First-principles data

β-molybdenum digermanide (space group I4/mmm, tetragonal), +4.5% shear strain between [001] and [100] | LDA+SOC | average DOS within approximately ±0.2 eV of the Fermi level: 0.257 states/eV per atom | average Fermi velocity: 3.920 10⁵ m/s
In4NP2As (space group R3m, rhombohedral), at 8 GPa | v2-sregTM | average DOS within approximately ±0.2 eV of the Fermi level: 0.070 states/eV per atom
Co3PtGeSi3 (space group R3, rhombohedral), on the lattice of Co3NiGeSi3 | r2SCAN+rVV10 | average DOS within approximately ±0.2 eV of the Fermi level: 0.405 states/eV per atom
CoMn3Ni4 (space group P4/mmm, tetragonal), +0.8% uniaxial strain along [110] | OFR2 (remark: not the ground state) | average DOS within approximately ±0.2 eV of the Fermi level: 1.095 states/eV per atom | electron spin polarization in an energy window around E_F: 22.23 % | maximum spin magnetic moment on a single atom: 1.946 μ_B
ZrMoGe4 (space group Cmmm) | LDA | average DOS within approximately ±0.2 eV of the Fermi level: 0.391 states/eV per atom
NbAl (space group P21/m, monoclinic) | HSE | average DOS within approximately ±0.2 eV of the Fermi level: 0.368 states/eV per atom | average Fermi velocity: 5.749 10⁵ m/s
Ta3MoN2 (space group P3m1) | HSE | average DOS within approximately ±0.2 eV of the Fermi level: 0.400 states/eV per atom
disodium hexasulfide (space group Imm2, orthorhombic) | AM05 | average DOS within approximately ±0.2 eV of the Fermi level: 0.164 states/eV per atom | average Fermi velocity: 5.380 10⁵ m/s
BaSrMg4 (space group Imm2, orthorhombic), on the lattice of BaSrAl4 | HSE | average DOS within approximately ±0.2 eV of the Fermi level: 0.608 states/eV per atom
VPbO2 (space group R-3m, rhombohedral) | HSE (remark: doubtful: the cells may be in different spin or electronic states, so their differences needn't come from the stated change) | average DOS within approximately ±0.2 eV of the Fermi level: 0.105 states/eV per atom | electron spin polarization in an energy window around E_F: 23.52 %
ScAuZnAl (space group F-43m) | SCAN | average DOS within approximately ±0.2 eV of the Fermi level: 0.266 states/eV per atom | average Fermi velocity: 8.917 10⁵ m/s
PdNiSi2 (space group P4/mmm, tetragonal), on the lattice of PdNiGa2 | r²SCAN | average DOS within approximately ±0.2 eV of the Fermi level: 0.363 states/eV per atom | average Fermi velocity: 6.809 10⁵ m/s | direction-averaged Drude plasma frequency: 6.518 eV | ħω_p,ab: 6.605 eV | Drude plasma frequency for light polarized along c: 6.340 eV | ρ_0λ averaged over transport directions: 9.650 10⁻¹⁶ Ω m²
TiMoAuAl (space group Pmmm, orthorhombic) | vdW-DF3-opt1 | average DOS within approximately ±0.2 eV of the Fermi level: 0.654 states/eV per atom | average Fermi velocity: 3.072 10⁵ m/s
V4SnB2Se (space group P-6m2, hexagonal), on the lattice of V4SnC2Se | LDA+U | average DOS within approximately ±0.2 eV of the Fermi level: 0.543 states/eV per atom
HfAuCuZn (space group F-43m, cubic) | GGA-PBEsol | average DOS within approximately ±0.2 eV of the Fermi level: 0.356 states/eV per atom | average Fermi velocity: 5.984 10⁵ m/s | Hill-averaged shear modulus G_H: 24.36 GPa | modulus of elasticity (Hill average): 69.38 GPa | elastic tensor component C11: 161.9 GPa | elastic tensor component C12: 146.9 GPa
Sn5Ge2Si3 (space group Imm2, orthorhombic), -2.4% biaxial strain in the (100) plane, other dimensions held | OFR2 | average DOS within approximately ±0.2 eV of the Fermi level: 0.096 states/eV per atom
V2Rh3 (space group Immm) | GGA-PBEsol | average DOS within approximately ±0.2 eV of the Fermi level: 1.064 states/eV per atom | Hill-averaged shear modulus G_H: 100.7 GPa | modulus of elasticity (Hill average): 267.6 GPa | Voigt-Reuss-Hill Poisson ratio ν_VRH: 0.328 | aggregate compressional wave velocity V_P: 6.202 km s⁻¹ | transverse wave speed c_T in a polycrystalline solid: 3.136 km s⁻¹
Ca2HfVN4 (space group P2/m, monoclinic), on the lattice of Ca2HfTaN4 | r²SCAN (remark: doubtful: the cells may be in different spin or electronic states, so their differences needn't come from the stated change) | average DOS within approximately ±0.2 eV of the Fermi level: 0.149 states/eV per atom
Zr2TiAu (space group P42/mmc, tetragonal) | LDA | average DOS within approximately ±0.2 eV of the Fermi level: 1.125 states/eV per atom
NbVFe (space group Imma, orthorhombic), +2.4% biaxial strain in the (010) plane, other dimensions held | GGA-PBEsol | average DOS within approximately ±0.2 eV of the Fermi level: 1.303 states/eV per atom | electron spin polarization in an energy window around E_F: 4.26 % | maximum spin magnetic moment on a single atom: 0.868 μ_B | E_strained − E_unstrained: 21.07 meV per atom | mean biaxial stress (tension positive): 9.126 GPa
Sn3Pb2Si3 (space group Amm2, orthorhombic), at 1 GPa | GGA-PBEsol | average DOS within approximately ±0.2 eV of the Fermi level: 0.150 states/eV per atom
GaSi5 (space group P-6m2, hexagonal), on the lattice of GaAl5 | r2SCAN+SOC | average DOS within approximately ±0.2 eV of the Fermi level: 0.414 states/eV per atom
NbMn4In (space group F-43m, cubic) | MS-B86bl | average DOS within approximately ±0.2 eV of the Fermi level: 0.967 states/eV per atom | electron spin polarization in an energy window around E_F: 58.09 % | maximum spin magnetic moment on a single atom: 1.220 μ_B
YFe2Si2 (space group I4/mmm) | LDA+U | average DOS within approximately ±0.2 eV of the Fermi level: 0.899 states/eV per atom